With HSE06, we obtain for the monoclinic Ca3YHf2As6 (010) surface (No. 12) (11.9 Å film) a work function Φ of 4.70 eV. With r2SCAN, we obtain for the (110) surface of FeSi (Pm-3m) (9.7 Å film) a work function Φ of 4.98 eV. Calculations on the (010) surface of Rb2PdPtO4 (Amm2) (9.7 Å film) with r2SCAN yield a work function Φ of 3.56 eV. With HSE06, we obtain for the rhombohedral Sc4IrCu2Zn (10-10) surface (No. 166) (5.3 Å film) a work function Φ of 3.40 eV. Calculations on the tetragonal Ca6ZnGa (100) surface (No. 139) (5.2 Å film) with PBEsol yield a work function Φ of 2.96 eV. With SOGGA, we obtain for the (10-10) surface of Y3PdAl5 (P-62m) (12.1 Å film) a work function Φ of 3.32 eV. Calculations on the (110) surface of Cu8Sn (I4/mmm) (11.0 Å film) with r2SCAN+D3(BJ) yield a work function Φ of 4.54 eV. Calculations on the tetragonal Pd3Cu2 (001) surface (No. 123) (9.0 Å film) with optB88-vdW (remark: doubtful) yield a work function Φ of 5.31 eV.